Simulation summary

formula & system & theory & remark & log10 of the total one-step unimolecular decomposition rate by way of monomers in s⁻¹ (100 °C) & log10 of the total one-step unimolecular decomposition rate by way of monomers in s⁻¹ (200 °C) & log10 of the total one-step unimolecular decomposition rate by way of monomers in s⁻¹ (300 °C) & log10 of the total one-step unimolecular decomposition rate by way of monomers in s⁻¹ (400 °C) & temperature at which the total one-step unimolecular decomposition rate by way of monomers reaches 0.01 s⁻¹ [°C] \\
\hline
gaseous Cu(iPr-amd) & 10 Pa in 100 Pa of N2, iPr-amd: N,N'-diisopropylacetamidinate & unimolecular rate theory on CCSD(T)//PBE0-D3(BJ) & the same calculation in ωB97M-V missed its lab check on main-group rates; the vapour is mostly oligomers, which may decompose faster; faster routes may be missing & -21.2 & -10.9 & -4.9 & -0.8 & 365 \\